DFT results

Ge4TeS3 (Pm-3m)
functional: MACE-MPA-0 (machine-learned potential)
remark: doubtful: the cell and its end members may not have kept one structure
alloy formation enthalpy from the Fm-3m parent compounds GeS and GeTe: 57.85 meV per atom